{"compound": "(110) Nb2IrPd surface", "space_group": "P4/mmm", "system": "4.0 Å film", "method": "DFT (LDA)", "WF [eV]": 4.21}
{"compound": "BaZnIn3", "space_group": "I4mm", "system": "substitutional mercury on the zinc site, 1 in 5", "method": "r2SCAN+D3(BJ)", "D(E) averaged from about 0.4 eV below to about 0.4 eV above EF [states/eV per atom]": 0.341}
{"compound": "(001) NaAlSe2 surface", "space_group": "C2/m", "system": "16.9 Å film", "method": "TM", "remark": "doubtful: it includes the strain energy of another functional's geometry", "specific surface energy [J/m²]": 0.48}
{"compound": "ZnTiF6", "space_group": "R-3", "system": "substitutional gallium on the zinc site, 1 in 4", "method": "mTASK", "calculated widest band gap in the vicinity of the Fermi level [eV]": 4.552, "calculated electronic gap between occupied and empty levels [eV]": 0.000}
{"compound": "ScMnFe4", "space_group": "F-43m", "system": "substitutional molybdenum on the iron site, 3.12% Mo", "method": "DFT-r2SCAN", "remark": "doubtful", "a [Å]": 6.942, "average distance from the impurity site to the 6 nearest atoms [Å]": 2.485, "ΔV_atom/V_atom [%]": -0.448}
{"compound": "CdCl2-type CdBr2", "system": "sheet, 1 layer", "method": "r2SCAN+D3(BJ)", "electron affinity [eV]": 3.63}
{"compound": "(100) ZrTa2N surface", "space_group": "P4/nmm", "system": "8.2 Å film", "method": "DFT-HSE06", "remark": "doubtful: it includes the strain energy of another functional's geometry", "specific surface energy [J/m²]": 2.71}
{"compound": "Au3Ag4", "system": "(001) film, about 12 Å thick, with Pd for the outermost Ag", "method": "DFT-HSE06", "calculated energy gap [eV]": 0.00}
{"compound": "BaSrPt", "space_group": "F-43m", "system": "substitutional palladium on the platinum site, 1 in 8", "method": "GAM", "remark": "doubtful: this method may have relaxed the cell to another structure than the given one", "energy of substitution [eV]": 0.37}
{"compound": "BaPd2Sb2", "system": "(100) film, about 7 Å thick, with Pt for the outermost Pd", "method": "DFT-PBEsol", "D(E) averaged from about 0.2 eV below to about 0.2 eV above EF [states/eV per atom]": 0.630}
{"compound": "(100) Rh4Pt5 surface", "space_group": "I4/mmm", "system": "8.2 Å film", "method": "TASK", "WF [eV]": 4.24}
{"compound": "CaMg6Y", "space_group": "P-6m2", "system": "neutral Y-on-Mg antisite (site 1 of 2), 48-atom cell", "method": "r2SCAN+SOC", "D(E) averaged from about 0.4 eV below to about 0.4 eV above EF [states/eV per atom]": 0.659}
{"compound": "MgV2P2O10", "space_group": "C2/m", "method": "PBEsol+DMFT", "largest long-lived d-shell local moment in the paramagnetic state [μ_B]": 1.032, "largest instantaneous d-shell moment m_inst [μ_B]": 1.587}
{"compound": "(100) SrCuGa2Al surface", "space_group": "I-4m2", "system": "10.5 Å film", "method": "MS-B86bl", "D(E) averaged from about 0.2 eV below to about 0.2 eV above EF [states/eV per atom]": 0.477}
{"compound": "AuAg3In2", "space_group": "P3m1", "system": "Hg substituting for Ag (site 4 of 6), 1 in 24", "method": "DFT-PBEsol", "energy of substitution [eV]": 0.01}
{"compound": "AuIn", "space_group": "P2_1/m", "system": "neutral gold-on-indium antisite, 24-atom cell, Au-rich", "method": "DFT-HSE06", "remark": "doubtful: it includes the strain energy of another functional's geometry", "formation energy [eV]": 0.39}